DFT results

hydroxyl-terminated wurtzite ZnO(0001) with bridging OH at a surface density of 5.6 nm⁻², surface Zn atom (bonded to 3 O, and to N of the adsorbate; 1.2 Å below the adsorbate-free surface's top heavy atom) beside the adsorbed product of the step O-Ga(NMe2)2* + H2O → O-Ga(NMe2)(OH)* + HNMe2 (earlier: Ga(NMe2)3 monomer binds at O-H and loses NMe2 as HNMe2), coverage 0.92 per nm² by HSE06 ΔSCF on r2SCAN+rVV10 geometries (remark: its lab check passed, but had no case like this; the slab has an unscreened polarization field; the slab's own field lowers the top's lines by roughly 0.2 eV against the substrate's; the product may have lower forms) => Zn 2p3/2 binding energy shift relative to the substrate peak 0.28 eV